pristine α-Al$_{2}$O$_{3}$(0001), C atom (bonded to 2 C and 2 Co) of intact adsorbed dicobalt hexacarbonyl tert-butylacetylene, adsorbed at a surface density of 0.73 × 10¹⁴ per cm²; HSE06 ΔSCF on r²SCAN+rVV10 geometries (remark: its lab check passed, but had no case like this; a bond of the surface opens); core-level C 1s binding energy (from the vacuum level of the adsorbate-free surface, calibrated to one measured line) 290.23 eV
β-ZrF$_{4}$(100) surface, reaction Zr* + 4 F* + 4 H2O(g) → Zr vacancy + Zr(OH)4(g) + 4 HF(g) at a top Zr atom (originally bonded to 6 F), in-plane supercell area: 1.54 nm2; HSE06-D3(BJ)//r²SCAN+rVV10 (remark: r2SCAN+rVV10 missed its lab check on which materials etch); overall reaction energy per atom removed 5.33 eV
reaction CoCp(CO)2* + O* → Co(CO)2* + cyclo[CH(O)CHCHCHCH]* on Co(0001); harmonic transition-state theory on RPBE//rev-vdW-DF2 (remark: the path may rise further; a lower path, on which other bonds change too, may exist; only an estimate, as no saddle converged); log10 of the forward rate constant in s⁻¹ (200 °C, per site at unit coverages) -24.5; log10 of the forward rate constant in s⁻¹ (300 °C, per site at unit coverages) -18.2; log10 of the forward rate constant in s⁻¹ (400 °C, per site at unit coverages) -13.7; log10 of the backward rate constant in s⁻¹ (300 °C, per site at unit coverages) -7.2
gallium and scandium co-doped monoclinic Hf$_{0.5}$Zr$_{0.5}$O$_{2}$ (P21/c) on 3.12% and 3.12% of cation sites respectively, with 1.56% of O sites vacant for charge compensation, σ = 0, single SQS configuration, Hf$_{15}$Zr$_{15}$GaScO$_{63}$; r2SCAN (remark: not checked against measurements); mean optical permittivity 4.66